First-principles data

Ca2SnGeTe4 [#6] | r²SCAN+rVV10 | E_form: -1.0 eV atom⁻¹
TlCu3O2 [I4/mmm] | r²SCAN+U | E_form: -0.6 eV atom⁻¹